Computed values

DFT-HSE06 predicts that a silicon vacancy close to the interface between a SiO₂ overlayer and 4H-SiC(112̄0) (distance to interface 1: 3.8 Å, within 4H-SiC, site coordination: 4 C) (remark: one site in one model; the defect moves or rebonds away from this site; this method missed its lab check) has a vertical charge transition level (charge +1 to 0) above the valence-band maximum of 4H-SiC of 2.58 eV, a lattice relaxation energy following the vertical +1 → 0 transition of 0.55 eV, a vertical charge transition level (charge 0 to +1) above the valence-band maximum of 4H-SiC of 1.46 eV, a lattice relaxation energy following the vertical 0 → +1 transition of 0.57 eV and a mass-weighted displacement ΔQ between charge states +1 and 0 of 1.9 amu^½ Å.